Simulation summary

[rev-vdW-DF2//r²SCAN+rVV10] Cu (110), bare, reaction Ru(tmm)(CO)3 → Ru(tmm)(CO)2* + CO* (Ru(tmm)(CO)3 = tricarbonyl(trimethylenemethane)ruthenium) at a full inhibitor layer of aniline (bound by aniline → C6H6N* + ½ H2; 3.7 per nm²), less one molecule per cell,, surface cell area 1.08 nm² (remark: not checked against measurements; the inhibitors move aside, over an unknown barrier; the top may be a constrained point on the way into the layer): transition-state energy (relative to the separated reactants) = 0.42 eV, activation barrier (from the adsorbed state) = 0.97 eV, shift of the transition-state energy by the inhibitor (inhibited less uninhibited surface, each at its best site) = 1.65 eV